[r2SCAN+rVV10] Si(110) with a full top-site H termination (one H per top Si atom) after adsorbing 1.6 HCl per nm², cell area 1.25 nm² (remark: a rebuilt layer, which a real surface needn't reach; from a provisional projection): mean Cl-Si ICOHP (added Cl bonded to 1 Si) = -7.16 eV, mean Cl-Si bond order ICOBI (added Cl bonded to 1 Si) = 0.89
[r2SCAN+rVV10] initially bare β-Si3N4(10-10), after adsorbing 2.3 HCl per nm², 1.32 nm² cell (remark: a rebuilt layer, which a real surface needn't reach; from a provisional projection): mean Cl-Si ICOHP (added Cl bonded to 1 Si) = -7.80 eV, mean Cl-Si bond order ICOBI (added Cl bonded to 1 Si) = 0.88
[r2SCAN+rVV10] (0001) face of α-quartz (SiO2), originally adsorbate-free and capped by Si-O-Si bridges, with 7.0 × 10¹⁴ O atoms/cm² each replaced by 2 Cl, cell area 1.44 nm² (remark: a rebuilt layer, which a real surface needn't reach; from a provisional projection): mean Cl-Si ICOHP (added Cl bonded to 1 Si) = -8.10 eV, mean Cl-Si bond order ICOBI (added Cl bonded to 1 Si) = 0.91
[r2SCAN+rVV10] initially bare Si0.5Ge0.5(100), with buckled dimers (p(2×2)), after adsorbing 4.9 HCl per nm², cell area 1.23 nm² (remark: a rebuilt layer, which a real surface needn't reach; from a provisional projection; one random arrangement of the alloy): mean Cl-Si ICOHP (added Cl bonded to 1 Si) = -7.17 eV, mean Cl-Si bond order ICOBI (added Cl bonded to 1 Si) = 0.88
[r2SCAN+rVV10] initially bare NiSi(010), in the setting Pnma, whose b is the shortest axis, after adsorbing 7.1 Cl per nm², 1.13 nm² cell (remark: a rebuilt layer, which a real surface needn't reach; from a provisional projection; the starting surface has a lower form): mean Cl-Si ICOHP (added Cl bonded to 1 Si) = -7.07 eV, mean Cl-Si bond order ICOBI (added Cl bonded to 1 Si) = 0.87
[r2SCAN+rVV10] (0001) face of 4H-SiC, each outermost silicon atom capped by one OH, after exchanging 3.1 OH per square nanometer for chlorine, cell area 0.98 nm² (remark: from a provisional projection; on the hexagonally stacked one of this polytype's two terraces; the starting surface has a lower form): mean Cl-Si ICOHP (added Cl bonded to 1 Si) = -7.24 eV, mean Cl-Si bond order ICOBI (added Cl bonded to 1 Si) = 0.85